Al2S2IBr (P1) by rVV10 -> maximum phonon frequency at Γ (simulation cell) 463.3 cm-1
CsRb4I2Cl3 (Immm) by HSE06 -> maximum phonon frequency at Γ (simulation cell) 130.5 cm-1, energy relative to the composition-weighted average of CsRb4I5 and CsRb4Cl5 in their Immm forms 28.94 meV/atom
Ca2ZnHgAs2 (Cm) by PET-MAD-S 1.6+D3(BJ) (machine-learned potential) -> maximum phonon frequency at Γ (simulation cell) 219.2 cm-1, energy relative to the composition-weighted average of CaZnAs and CaHgAs in their C2/m forms -29.48 meV/atom
Cr5Mn (Cmmm) by r2SCAN (remark: doubtful: the cells may be in different spin or electronic states, so their differences needn't come from the stated change) -> maximum phonon frequency at Γ (simulation cell) 292.7 cm-1
PbZrO3 (P21/m) by PBEsol -> maximum phonon frequency at Γ (simulation cell) 640.4 cm-1
CdHg3H4Br4 (P1) by r2SCAN -> maximum phonon frequency at Γ (simulation cell) 4413 cm-1
BaSrCu4O6 (C2/m) by HSE06 (remark: doubtful: differences from other cells or methods may come from unequal k-meshes, smearings or other settings) -> maximum phonon frequency at Γ (simulation cell) 611.5 cm-1
Ag2HgSnS2Te2 (Fmm2) by r2SCAN -> maximum phonon frequency at Γ (simulation cell) 295.2 cm-1
Sn3Ge3SeSTe4 (Cm) by r2SCAN (remark: doubtful: the cells may differ in a second way, such as a distortion that only some of them made, so their differences needn't come from the stated change) -> maximum phonon frequency at Γ (simulation cell) 215.0 cm-1, energy relative to the composition-weighted average of Sn3Ge3Se2Te4 and Sn3Ge3S2Te4 in their Cm forms 1.323 meV/atom
CaCdRuZn3 (R3m) by PET-OMAD-S (machine-learned potential) -> maximum phonon frequency at Γ (simulation cell) 269.6 cm-1
TiAg3 (I4/mmm) by EAM (force field) -> maximum phonon frequency at Γ (simulation cell) 223.0 cm-1
zinc metagermanate ilmenite by rigid-ion Morse (force field) -> maximum phonon frequency at Γ (simulation cell) 866.4 cm-1
In4SiGe3O14 (R-3m) by r²SCAN+D3(BJ)-ATM -> maximum phonon frequency at Γ (simulation cell) 857.7 cm-1
Co3NiF4Br4 (Cm) by rVV10 -> maximum phonon frequency at Γ (simulation cell) 357.3 cm-1, max. atomic spin moment ms 2.517 μB, energy relative to the composition-weighted average of CoFBr and NiFBr in their P21/m forms 4.573 meV/atom
HfRuI2Br4 (C2/m) by r²SCAN+D3(BJ) -> maximum phonon frequency at Γ (simulation cell) 243.2 cm-1
cobalt antimony sulfide (CoSbS) (Pca21) by PET-OMat-S+D3(BJ) (machine-learned potential) -> maximum phonon frequency at Γ (simulation cell) 366.8 cm-1
SrTiN2 (I-42d) by PBEsol -> maximum phonon frequency at Γ (simulation cell) 818.4 cm-1
PbClBr (P3m1) by LDA -> maximum phonon frequency at Γ (simulation cell) 173.2 cm-1
germanium monoxide (GeO) (P4/nmm) by optB88-vdW -> maximum phonon frequency at Γ (simulation cell) 524.9 cm-1
Zn2TeS (P1) by PET-OMat-S+D3(BJ) (machine-learned potential) -> maximum phonon frequency at Γ (simulation cell) 325.1 cm-1, energy relative to the composition-weighted average of ZnTe and ZnS in their R-3m forms 17.44 meV/atom
ZnCdAlGa3O8 (P-1) by PBEsol -> maximum phonon frequency at Γ (simulation cell) 684.3 cm-1, energy relative to the composition-weighted average of ZnCdGa4O8 and ZnCdAl4O8 in their C2/m forms -7.711 meV/atom
SrBiBS4 (C2/m) by PET-MAD-S 1.6 (machine-learned potential) -> maximum phonon frequency at Γ (simulation cell) 906.8 cm-1
HfTeS4 (C2/m) by r²SCAN+D3(BJ) -> maximum phonon frequency at Γ (simulation cell) 326.1 cm-1
NaCP (Cc) by r2SCAN -> maximum phonon frequency at Γ (simulation cell) 1244 cm-1
Hg2TeS (P-4m2) by PBEsol -> maximum phonon frequency at Γ (simulation cell) 236.0 cm-1, energy relative to the composition-weighted average of HgTe and HgS in their F-43m forms 31.09 meV/atom
CuGaTeS (Cc) by HSE06 -> maximum phonon frequency at Γ (simulation cell) 328.1 cm-1, energy relative to the composition-weighted average of CuGaS2 and CuGaTe2 in their I-42d forms 38.89 meV/atom
ZnCdSn3O8 (Cm) by r²SCAN+D3(BJ) -> maximum phonon frequency at Γ (simulation cell) 679.0 cm-1
CaFeOTe (P21/m), same cell size and shape as CaFeOSe by PET-OMat-S+D3(BJ) (machine-learned potential) -> maximum phonon frequency at Γ (simulation cell) 564.6 cm-1
yttrium oxybromide (YOBr) (P4/nmm) by PBEsol -> maximum phonon frequency at Γ (simulation cell) 613.1 cm-1
Ba2SbAsO6 (Fm-3m) by r2SCAN (remark: doubtful: two programs disagree under PBEsol) -> maximum phonon frequency at Γ (simulation cell) 575.4 cm-1
Ca3In6Bi2Sb (C2/m) by PBEsol (remark: doubtful: the k-mesh, or the interpolation on it, may be too coarse) -> maximum phonon frequency at Γ (simulation cell) 179.9 cm-1
Ba2ZrSnO6 (Fm-3m) by WC -> maximum phonon frequency at Γ (simulation cell) 770.9 cm-1